{"formula": "glassy Ge45Te55 (at.%)", "xc": "r2SCAN+rVV10", "remark": "a learned potential made the glass; this method failed its lab check; its conductivities tend to be low", "κ at 300 K in the Allen-Feldman model [W/m·K]": 0.171, "thermal diffusivity α at 300 K [mm²/s]": 0.131}
{"formula": "glassy Si18As19Sb5Se58 (at.%)", "xc": "r2SCAN+rVV10", "remark": "a learned potential made the glass; this method failed its lab check; its conductivities tend to be low", "κ at 300 K in the Allen-Feldman model [W/m·K]": 0.137, "thermal diffusivity α at 300 K [mm²/s]": 0.109}